First-principles data

r²SCAN+U gives CdF6Ni [No. 148] a theoretical band gap of 2.39 eV.